{"formula": "Ca2HfPt7P3", "sg": "I-4m2", "xc": "DFT-r2SCAN", "volume [Å³ per atom]": 17.2}